With r²SCAN on HSE06 geometries, we obtain for interstitial Tc in diamond cubic Si (Fd-3m) (charge 0, spin 1/2, about D2d symmetry, nucleus: Si with 4 Si at 2.33 to 2.36 Å, 4.78 Å from the atom with the most spin, mean of 4 alike) (remark: sensitive to the k-mesh) a net spin on the atom (in its Voronoi cell) of 0.004 electrons.